DFT results

copper (space group Fm-3m, No. 225), solute element Ga at the (100)-oriented free surface, unreconstructed, with the step along [011], on the vicinal (9 -1 1) surface with terraces 11.4 Å wide, one Ga per 7.6 Å of step, with Ga as an adatom on the terrace by GGA-PBEsol => vertical distance above the unrelaxed terrace plane 1.63 Å, d_min(Ga-Cu) 2.44 Å